Computed values

tungsten germanide W3Ge2 (P4/mbm, tetragonal) / DFT-r2SCAN / density 15.14 g/cc / formation energy with respect to competing phases 478 meV atom⁻¹ / energy of cohesion 5.85 eV/atom / D(E_F) 0.69 per eV per atom
PbCl2-type SrF2 / DFT-r2SCAN / density 4.74 g/cc / formation energy with respect to competing phases 27 meV atom⁻¹ / energy of cohesion 5.40 eV/atom; vs experimental value: SrF2 (Fm-3m): cohesive energy 368.3 kcal/mol, or 5.324 eV per atom; SrF2 (fluorite, Fm-3m): density 4.24 g/cm³
scandium indium sulfide ScIn3S6 (R3, rhombohedral) / r2SCAN+rVV10 / density 4.43 g/cc / formation energy with respect to competing phases 29 meV atom⁻¹ / energy of cohesion 4.17 eV/atom
Sc4ZrN2 (Immm) / DFT-r2SCAN / density 4.18 g/cc / formation energy with respect to competing phases 96 meV atom⁻¹ / energy of cohesion 5.65 eV/atom / D(E_F) 0.57 per eV per atom
In33As28S7 (R3, rhombohedral) / r2SCAN+rVV10 / density 5.30 g/cc / formation energy with respect to competing phases 22 meV atom⁻¹ / energy of cohesion 3.27 eV/atom / D(E_F) 0.08 per eV per atom
Bi2Co2O5 (Pccn) / r2SCAN+U+rVV10 / density 7.51 g/cc / formation energy with respect to competing phases 56 meV atom⁻¹
beryllium nitride Be3N2 (Pnma, orthorhombic) / DFT-r2SCAN / density 2.54 g/cc / formation energy with respect to competing phases 346 meV atom⁻¹ / energy of cohesion 5.07 eV/atom; vs experimental value: Be3N2 (cubic D5_3, Ia-3): density 2.73 g/cm³
bismuth rhodium sulfide BiRh3S6 (Pc, monoclinic) / r2SCAN+rVV10 / density 6.33 g/cc / formation energy with respect to competing phases 40 meV atom⁻¹ / energy of cohesion 4.41 eV/atom
La2SiO4 (Pc, monoclinic) / DFT-r2SCAN / density 5.37 g/cc / formation energy with respect to competing phases 58 meV atom⁻¹ / energy of cohesion 6.75 eV/atom
gadolinium iridium oxide GdIrO3 (Imm2, orthorhombic) / DFT-r2SCAN / density 10.20 g/cc / formation energy with respect to competing phases 167 meV atom⁻¹ / energy of cohesion 6.08 eV/atom / D(E_F) 0.18 per eV per atom
AuSiAs (Cc, monoclinic) / r2SCAN+rVV10 / density 8.21 g/cc / energy of cohesion 4.05 eV/atom
Ca5Bi6NiO12Cl6 (Amm2, orthorhombic) / DFT-r2SCAN / density 5.74 g/cc / formation energy with respect to competing phases 37 meV atom⁻¹ / energy of cohesion 4.40 eV/atom
strontium yttrium aluminum oxide Sr2YAlO5 (P2_1/c, monoclinic) / r2SCAN+rVV10 / density 4.75 g/cc / formation energy with respect to competing phases 3 meV atom⁻¹ / energy of cohesion 6.35 eV/atom
intermetallic Ti5Cu8Zn3 (Pm-3m, cubic) / DFT-PBEsol / density 7.40 g/cc / formation energy with respect to competing phases 65 meV atom⁻¹ / D(E_F) 0.83 per eV per atom
yttrium gold oxide YAu3O6 (R-3, rhombohedral) / DFT-r2SCAN / density 9.99 g/cc / formation energy with respect to competing phases 75 meV atom⁻¹ / energy of cohesion 4.18 eV/atom
intermetallic YCo4Al (Cccm, orthorhombic) / DFT-r2SCAN / density 6.70 g/cc / energy of cohesion 4.65 eV/atom / D(E_F) 0.748 per eV per atom
cadmium zinc telluride Cd3ZnTe4 (P-43m, cubic) / r2SCAN+rVV10 / density 5.77 g/cc / formation energy with respect to competing phases 8 meV atom⁻¹ / energy of cohesion 2.47 eV/atom
CrNiC (Pnma), no spin / DFT-r2SCAN / density 7.40 g/cc / energy of cohesion 5.11 eV/atom / D(E_F) 0.796 per eV per atom
zinc manganese oxide Zn4MnO5 (R3m, rhombohedral) / r2SCAN+U / density 5.45 g/cc
MoMnC (P2/m) / DFT-r2SCAN / density 7.76 g/cc / formation energy with respect to competing phases 12 meV atom⁻¹ / energy of cohesion 5.60 eV/atom / D(E_F) 0.39 per eV per atom
barium molybdenum technetium oxide Ba4Mo3TcO12 (Im-3m, cubic) / DFT-r2SCAN / density 7.06 g/cc / formation energy with respect to competing phases 35 meV atom⁻¹ / energy of cohesion 5.85 eV/atom / D(E_F) 0.17 per eV per atom
FeGaAlRhO6 (R3, rhombohedral) / r2SCAN+U / density 5.97 g/cc / formation energy with respect to competing phases 53 meV atom⁻¹
Cu4WSe5 (Cm) / r2SCAN+rVV10 / density 6.65 g/cc / formation energy with respect to competing phases 40 meV atom⁻¹ / energy of cohesion 4.12 eV/atom / D(E_F) 0.19 per eV per atom
Cu2RhO2F (P2_1/m, monoclinic) / r2SCAN+U / density 6.32 g/cc / formation energy with respect to competing phases 50 meV atom⁻¹
Nb2OS2 (I4/mmm, tetragonal) / r2SCAN+rVV10 / density 4.90 g/cc / formation energy with respect to competing phases 384 meV atom⁻¹ / energy of cohesion 5.90 eV/atom / D(E_F) 0.61 per eV per atom
zinc scandium indium selenide ZnScInSe4 (R3m, rhombohedral) / r2SCAN+rVV10 / density 5.04 g/cc / formation energy with respect to competing phases 75 meV atom⁻¹ / energy of cohesion 3.88 eV/atom
gold chromium tin telluride AuCrSnTe5 (Cm, monoclinic) / r2SCAN+rVV10 / density 7.24 g/cc / formation energy with respect to competing phases 36 meV atom⁻¹ / energy of cohesion 3.17 eV/atom / D(E_F) 0.24 per eV per atom
AsF5 (P6_3/mmc, hexagonal) / DFT-r2SCAN / density 3.19 g/cc / formation energy with respect to competing phases -335 meV atom⁻¹ / energy of cohesion 3.43 eV/atom
lanthanum magnesium manganese phosphide LaMg2MnP3 (P6_3/mmc, hexagonal) / r2SCAN+rVV10 / density 3.48 g/cc / energy of cohesion 4.11 eV/atom
intermetallic MgHf3Mo (P3, trigonal) / DFT-r2SCAN / density 10.40 g/cc / formation energy with respect to competing phases 27 meV atom⁻¹ / energy of cohesion 5.31 eV/atom / D(E_F) 0.55 per eV per atom
iron zirconium oxide Fe13Zr2O20 (I-4, tetragonal) / DFT-r2SCAN / density 5.31 g/cc / formation energy with respect to competing phases 77 meV atom⁻¹ / energy of cohesion 5.56 eV/atom
silver tantalum selenide AgTa2Se4 (P6_3/mmc, hexagonal), non-spin-polarized / r2SCAN+rVV10 / density 8.34 g/cc / energy of cohesion 5.13 eV/atom / D(E_F) 0.389 per eV per atom